Simulation summary

r2SCAN with HSE06 band edges predicts that the point defect Dy_Hf in hafnium oxysulfide [P213] (in the growth regime where the defect forms most readily) (remark: further charges may be stable) has a formation energy E_f of the defect with charge 0 for a Fermi level at the top of the valence band of 1.98 eV and a formation energy E_f of the defect with charge -1 for a Fermi level at the top of the valence band of 2.27 eV.

DFT-r2SCAN gives the (001) surface of VCoSi [Pnma] (ending in V over Si) a surface energy per unit area of 2.93 J/m2.

DFT-r2SCAN predicts that the neutral point defect V_S in zirconium sulfocarbide MAX phase (at the S-rich extreme) has a defect formation energy of 4.64 eV.

DFT-r2SCAN predicts that the (010) face of InSbS4 [Imma] (terminated by a half layer of SbS2, with S beneath) has a surface energy per unit area of 0.26 J/m2.

DFT-r2SCAN predicts that a random substitutional alloy of SrZrxHf1−xO3 (x = 0.375) [Pnma] has a V/N of 13.7 Å^3/atom.

DFT-HSE06 gives the point defect Cl_O in wolframite-type scandium orthoniobate [P2/c] (Wyckoff site 4g, x = 0.24, y = 0.11, z = 0.59) (remark: further charges may be stable) an emission FWHM at 300 K for hole capture in charge state 0 of 0.68 eV.

r2SCAN+rVV10 with HSE06 band edges gives the point defect V_Zn in ordered Mg0.75Zn0.25Se [P-43m] (in the growth regime where the defect forms most readily) a formation energy (EF = Eg/2) of 1.72 eV.

DFT-r2SCAN gives the (103) face of Rh5SrAs2 [Immm] (As-terminated, with 2 Rh beneath) an azimuthally averaged tensile surface stress of 1.2 N/m.

r2SCAN+U gives the (100) face of VTi2O6 [P42/mnm] (terminated by 3 O, with Ti2V beneath) an E − E_VBM of occupied surface states of 0.57 eV and an azimuthally averaged tensile surface stress of 0.2 N/m.

r2SCAN+U predicts that the (0001) face of IrMnSrO6 [P312] (terminated by a half layer of Sr, with 3 O beneath, from the bulk band edges) has an electron affinity of 2.82 eV.

r2SCAN+rVV10 gives the (20-1) surface of InSb2S4Cl [C2/m] (ending in Cl (out of Sb2Cl) over In, from the bulk band edges) an E_vac − E_VBM of 6.59 eV.

r2SCAN+rVV10 predicts that a self-trapped electron in orthorhombic SiP2 [Pbam] (remark: no self-trapped carrier was found) has a trapping energy E_trap of 0.00 eV.

DFT-r2SCAN predicts that electron self-trapping in delafossite RhCuO2 (remark: no self-trapped carrier was found) has a trapping energy E_trap of 0.00 eV.

DFT-HSE06 predicts that the Ga_Si–B_Si center in elemental silicon has a defect magnetic moment μ in the q = -1 state of 1 μ_B and a defect magnetic moment μ in the q = -2 state of 0 μ_B.

DFT-r2SCAN predicts that the (10-11) surface of LaPt5 [P6/mmm] (ending in Pt over Pt and LaPt2) has a vacuum work function of 4.84 eV.

DFT-r2SCAN predicts that Au migration by the interstitial mechanism in MgO [Fm-3m] (rock-salt, charge +1) has a ΔEm for 3D migration of 0.41 eV.

DFT-r2SCAN predicts that the (0001) face of Mg2La [P63/mmc] (La-terminated, with Mg beneath) has a vacuum work function of 3.11 eV.

r2SCAN+U gives NiGdO2 [C2/m] a ΔE_hull of 297 meV/atom and a density of 6.41 g/cc.

r2SCAN on a learned potential's paths predicts that Ba diffusing interstitially in WBa2O3F4 [Cc] (ion charge: 2, path: the easiest that leads in all three directions) has an activation energy for migration in all three dimensions of 1.23 eV.

DFT-r2SCAN predicts that the neutral point defect V_Cu in CuHoSb2 [P4/nmm] (at the Cu-rich extreme) has a ΔEf without atomic relaxation of 0.28 eV and a change in total magnetization ΔM (4f moments not counted) of 0.0 μ_B.

r2SCAN with HSE06 band edges predicts that C on P's site in B2AsP [P-4m2] has a (0/-1) CTL above the VBM of 0.06 eV and a (0/-1) CTL below the CBM of 1.75 eV.

DFT-r2SCAN gives the (010) surface of ZnB3O4(OH)3 [P21/c] (ending in B over OH) a surface energy per unit area of 0.43 J/m2.

DFT-HSE06 predicts that the (100) face of Tl6SCl4 [P4/mnc] (terminated by a half layer of Tl2S, with Tl beneath, from the bulk band edges) has an electron affinity of 2.83 eV.

DFT-r2SCAN predicts that the (001) surface of Nb2C [Pbcn] (ending in Nb over C) has a vacuum work function of 3.33 eV.

DFT-HSE06 predicts that the point defect O_As in Zn2Ge2AsP3 [C2] (remark: further charges may be stable) has a (+1/-1) CTL above the VBM of 0.84 eV and a (+1/-1) CTL below the CBM of 0.96 eV.

r2SCAN+rVV10 with HSE06 band edges gives the point defect N_Se in 3R-tungsten(IV) selenide [R3m] (3a site (0, 0, 0.25), most favorable growth conditions for the defect) a formation energy (EF = Eg/2) of 0.90 eV.

DD-RSH-CAM gives the point defect Al_Mg in ordered Mg0.8Zn0.2O [C2/m] (Wyckoff site 4i, x = 0.2, y = 0, z = 0.8) a (+1/0) CTL above the VBM of 7.26 eV and a (+1/0) CTL below the CBM of 0.04 eV.

r2SCAN+rVV10 with HSE06 band edges gives Sm on K's site in cubic K3Sb [Fm-3m] (site 8c at 0.25 0.25 0.25) (remark: further charges may be stable; 4f levels left out) a (+2/+1) CTL above the VBM of 1.42 eV, a (+2/+1) CTL below the CBM of 0.05 eV, a (+1/0) CTL above the VBM of 1.46 eV and a (+1/0) CTL below the CBM of 0.01 eV.

r2SCAN with HSE06 band edges predicts that the point defect B_Si in iron disilicide [Cmce] (Wyckoff position 16g (0.13, 0.04, 0.73), chemical potential limit giving the lowest defect formation energy) has a formation energy (EF = Eg/2) of 1.02 eV.

DFT-r2SCAN predicts that the Zr_Hf–C_O center in monoclinic hafnium(IV) oxide [P21/c] has an E_bind (C_O^{••••} + Zr_Hf^{×} ⇌ (C_O–Zr_Hf)^{••••}, positive means attraction) of 0.03 eV, an E_bind (C_O^{•••} + Zr_Hf^{×} ⇌ (C_O–Zr_Hf)^{•••}, positive means attraction) of 0.05 eV, an E_bind (C_O^{•} + Zr_Hf^{×} ⇌ (C_O–Zr_Hf)^{•}, positive means attraction) of 0.11 eV and an E_bind (C_O′′ + Zr_Hf^{×} ⇌ (C_O–Zr_Hf)′′, positive means attraction) of 0.11 eV.

r2SCAN+rVV10 with HSE06 band edges gives the point defect Cd_Mg in ordered Mg0.2Cd0.8S [I-4] (in the growth regime where the defect forms most readily) a formation energy (EF = Eg/2) of -0.05 eV.

DFT-r2SCAN gives the (111) surface of CrCoPt2 [P4/mmm] (ending in CrCoPt2 over CrCoPt2) a surface energy per unit area of 1.86 J/m2.